Computed values

bismuth indium tin sulfide (BiIn₄SnS₈) (R3m, No. 160) by r²SCAN+rVV10 -> L* (CIELAB colour) 58, colour parameter a* 6, yellowness (b*) -5, chroma (C*ab) 8